Calculated properties

Task: estimate the r2SCAN result for Sr₂Ag₂O₃ (Pmmn, orthorhombic).
Answer: density 6.47 g/cm³, energy above competing phases 28 meV/atom, cohesive energy 4.33 eV/atom and states at Fermi level 0.11 per eV per atom

Task: estimate the r²SCAN+rVV10 result for B-Ta₂O₅ (spin polarization neglected).
Answer: density 8.87 g/cm³ and cohesive energy 7.55 eV/atom
Experimentally, Ta2O5 (phase not stated) has a cohesive energy of 7.16 eV per atom (atomization enthalpy at 298 K, from measured heats, thermochemical cycle). Experimentally, Ta2O5 (α (tetragonal)) has a density of 8.37 g/cm³ (296 K).

Task: estimate the r2SCAN result for Y₂MnCoSi₂ (P2₁/m, monoclinic).
Answer: density 5.33 g/cm³, energy above competing phases 42 meV/atom, cohesive energy 4.91 eV/atom and states at Fermi level 0.49 per eV per atom

Q: What does r2SCAN give for Mg₃CdS₄ (P4̄3m, cubic)?
A: The density is 2.79 g/cm³, the energy above competing phases is 24 meV/atom and the cohesive energy is 3.69 eV/atom.

Task: estimate the r²SCAN+rVV10 result for Sn₂(PO₄)F (P2₁/c, monoclinic).
Answer: density 4.61 g/cm³, energy above competing phases 23 meV/atom and cohesive energy 4.93 eV/atom

Task: estimate the r²SCAN+rVV10 result for NiSb₂ (Pnnm, orthorhombic) (spin polarization neglected).
Answer: density 8.02 g/cm³, cohesive energy 3.71 eV/atom and states at Fermi level 0.41 per eV per atom
Experimentally, NiSb2 (nisbite, Pnnm) has a density of 8 g/cm³ (calculated from X-ray cell).

Task: estimate the r2SCAN result for Pt₃Zn₅Sn₂ (I4̄3m, cubic).
Answer: density 10.55 g/cm³, energy above competing phases 104 meV/atom, cohesive energy 3.47 eV/atom and states at Fermi level 0.33 per eV per atom

Q: What does r2SCAN give for Sr2Sc2O5 (C2/m)?
A: The density is 4.32 g/cm³, the energy above competing phases is 92 meV/atom and the cohesive energy is 6.27 eV/atom.

Task: estimate the vdW-DF3-opt2 result for AgSbTeS (R3m, rhombohedral).
Answer: density 6.65 g/cm³ and energy above competing phases 48 meV/atom

Q: What does r²SCAN+rVV10 give for CuGa₂RhS₅ (Cm, monoclinic)?
A: The density is 4.52 g/cm³, the energy above competing phases is 17 meV/atom and the cohesive energy is 4.20 eV/atom.

Q: What does r2SCAN give for Co2NbTe6 (C2/m)?
A: The density is 6.88 g/cm³, the energy above competing phases is 35 meV/atom, the cohesive energy is 3.54 eV/atom and the states at Fermi level is 0.26 per eV per atom.

Q: What does r2SCAN give for Cu₂MoO₆ (C2, monoclinic)?
A: The density is 4.12 g/cm³, the energy above competing phases is 80 meV/atom and the cohesive energy is 4.58 eV/atom.

Q: What does r2SCAN give for CaCoC (P4₂/mmc, tetragonal)?
A: The density is 3.85 g/cm³, the energy above competing phases is 278 meV/atom and the states at Fermi level is 0.23 per eV per atom.

Q: What does r2SCAN give for Cu2IrO5 (C2/c)?
A: The density is 8.09 g/cm³, the energy above competing phases is 33 meV/atom, the cohesive energy is 4.37 eV/atom and the states at Fermi level is 0.18 per eV per atom.

Q: What does r2SCAN give for Sr3ZrO5 (P1)?
A: The density is 4.97 g/cm³, the energy above competing phases is 49 meV/atom and the cohesive energy is 6.08 eV/atom.

Task: estimate the r²SCAN+rVV10 result for Mg₂MoSe₃ (P1, triclinic).
Answer: density 4.96 g/cm³, energy above competing phases 96 meV/atom and cohesive energy 4.03 eV/atom

Task: estimate the r²SCAN+rVV10 result for Sn₂OS₃ (P3̄, trigonal).
Answer: density 4.60 g/cm³, energy above competing phases 66 meV/atom and cohesive energy 3.98 eV/atom

Task: estimate the r2SCAN result for TaCo₄Ge₄ (C2/m, monoclinic).
Answer: density 9.98 g/cm³, energy above competing phases 236 meV/atom, cohesive energy 4.70 eV/atom and states at Fermi level 0.34 per eV per atom

Task: estimate the r²SCAN+rVV10 result for TiTaBi2 (Cm).
Answer: density 12.01 g/cm³, energy above competing phases 51 meV/atom and cohesive energy 4.69 eV/atom

Q: What does r²SCAN+rVV10 give for AlO(CO₃) (Ama2, orthorhombic)?
A: The density is 2.35 g/cm³, the energy above competing phases is 240 meV/atom and the cohesive energy is 5.67 eV/atom.

Task: estimate the r2SCAN result for Ca2Ru2O7 (Fd-3m).
Answer: density 4.94 g/cm³, energy above competing phases 9 meV/atom and cohesive energy 5.31 eV/atom

Task: estimate the r2SCAN result for Ca₃HfO₅ (P1̄, triclinic).
Answer: density 5.23 g/cm³, energy above competing phases 55 meV/atom and cohesive energy 6.38 eV/atom

Task: estimate the r2SCAN result for SrCuIn₅ (P4bm, tetragonal).
Answer: density 6.80 g/cm³, energy above competing phases 14 meV/atom, cohesive energy 2.82 eV/atom and states at Fermi level 0.26 per eV per atom

Task: estimate the r2SCAN result for Mg₂TiNbO₅N (P1, triclinic).
Answer: density 4.37 g/cm³, energy above competing phases 43 meV/atom and cohesive energy 6.12 eV/atom

Q: What does r2SCAN give for SrRu₂S₅ (C2/m, monoclinic)?
A: The density is 4.51 g/cm³, the energy above competing phases is 354 meV/atom, the cohesive energy is 4.43 eV/atom and the states at Fermi level is 0.31 per eV per atom.

Task: estimate the r²SCAN+U result for MnNbO₄ (Cc, monoclinic).
Answer: density 5.22 g/cm³
In the lab, MnNbO4 (rutile, P42/mnm) shows a density of 5.02 g/cm³ (293 K, pycnometry).

Q: What does r2SCAN give for Cr₅HfNb₆Se₁₈ (P3̄1m, trigonal)?
A: The density is 6.50 g/cm³, the energy above competing phases is 25 meV/atom, the cohesive energy is 4.60 eV/atom and the states at Fermi level is 0.17 per eV per atom.

Q: What does r2SCAN give for Si₃B₁₀C (Cm, monoclinic)?
A: The density is 2.52 g/cm³, the energy above competing phases is 109 meV/atom and the cohesive energy is 5.93 eV/atom.

Task: estimate the r2SCAN result for LiTh₃SbO₅ (P4/nmm, tetragonal).
Answer: density 8.97 g/cm³, energy above competing phases 10 meV/atom and cohesive energy 6.99 eV/atom

Task: estimate the r2SCAN result for Heusler Cu2HfAl (Fm-3m).
Answer: density 9.45 g/cm³, energy above competing phases 14 meV/atom, cohesive energy 4.79 eV/atom and states at Fermi level 0.28 per eV per atom

Task: estimate the r²SCAN+rVV10 result for KCaAsO₄·8H₂O (Amm2, orthorhombic).
Answer: density 2.09 g/cm³, energy above competing phases -9 meV/atom and cohesive energy 3.88 eV/atom

Q: What does r²SCAN+rVV10 give for AlMoO₃(PO₄) (R3̄m, rhombohedral)?
A: The density is 3.57 g/cm³, the energy above competing phases is 193 meV/atom and the cohesive energy is 5.70 eV/atom.